Simulation summary

crystal & functional & remark & reaction enthalpy at 298 K [kJ mol⁻¹] & ΔS of reaction at T = 298 K and p = 1 bar [J/(mol K)] \\
\hline
the gas-phase reaction GeI4 + H2O → GeI3(OH) + HI & PBE0-D3(BJ) & not checked against measurements & 55.5 & 27 \\